Within r2SCAN meta-GGA, Be(OH)F in Ima2 is found to have a heat of formation of -2.44 eV/atom.

Y2V2O3Se2 in I4/mmm was studied in r2SCAN meta-GGA, where its heat of formation equals -2.56 eV/atom.

Within r²SCAN+U, cubic perovskite BaFeO3 is found to have a calculated bandgap of 0.00 eV.

Within r2SCAN meta-GGA, TiO(OH) in R3m is found to have a heat of formation of -2.32 eV/atom.

Within HSE06 hybrid DFT, SrMg2As2 in I4/mmm is found to have a calculated bandgap of 1.03 eV.

Within r2SCAN meta-GGA, platinum diselenide (PtSe2) in P-3m1 is found to have a total magnetic moment per atom of 0.00 Bohr magnetons per atom.

BeB2O4 in P-3 was studied in a learned potential, which relaxed it where DFT didn't, where its volume V from ML-potential-only geometry optimization equals 8.54 Å³/atom, its energy of formation from structural optimisation using only a machine-learning force field equals -2.651 eV/atom and its energy relative to competing phases after MLIP-only relaxation equals 180 meV per atom.

Cs2Co2O5 in P-3c1 was studied in r2SCAN meta-GGA, where its total magnetic moment per atom equals 0.00 Bohr magnetons per atom.

CsAuTe in Pmma was studied in DFT (PBE), where its calculated minimum direct band gap equals 1.39 eV.

Cs2LiTlF6 in Fm-3m was studied in r2SCAN meta-GGA, where its total magnetic moment per atom equals 0.00 Bohr magnetons per atom.

NaInS2 in R-3m was studied in HSE06 hybrid DFT, where its heat of formation equals -1.00 eV/atom.

Cr3Si11O16Se9 in P-3m1 was studied in r²SCAN+rVV10, where its compression modulus equals 50 GPa.